Calculated properties

Crystal	Space group	Method	Remark	ΔH_mix relative to ZrTi₂Te₆ (P-31m) and ZrW₂Te₆ (P-31m) [meV per atom]
zirconium titanium tungsten telluride (ZrTiWTe₆)	P312, #149	LDA	doubtful: the cell and its end members may not have kept one structure	2.402